Calculated properties

Hf_Zn near the a-HfO2/a-InGaZn4O7 interface, z = 1.5 Å into a-InGaZn4O7 (z = 0 at interface 1), bonding neighbors: 4 O; TASK (remark: one site in one model; shallow levels aren't counted; includes a wider rearrangement of the stack); Fermi-level-independent charge state in the band gap of amorphous InGaZn4O7 2 e
interstitial lithium near the interface between amorphous Al2O3 and the underlying amorphous InGaZn4O7, 1.3 Å into the amorphous Al2O3 from interface 1, bonded to 4 O at charge +1; TASK (remark: one site in one model; shallow levels aren't counted); Fermi-level-independent charge state in the band gap of amorphous InGaZn4O7 1 e